DFT results

At the DFT (PBEsol) level, the band of the Si-O stretch of OH bonded to Si (mixed with the bend of OH bonded to Si; motion of the slab's own bonds; one mode per cell) at the reacting site after the step O-HfCl3* + H → O-HfCl2* + HCl (earlier: HfCl4 binds at O-H and loses Cl as HCl) on α-cristobalite SiO2(101) with 4.9 single silanols per nm² (1.6 nm² cell) (remark: such values missed their lab check in r2SCAN+rVV10; the product may have lower forms; less sure, as it couples to atoms that were held) shows a wave number (harmonic) of 859 1/cm.